First-principles data

MgZnSe2 [R-3m] | PBE (remark: doubtful) | mean clamped-ion dielectric constant 9.111 | long-wavelength refractive index n∞ averaged over polarisation directions 3.018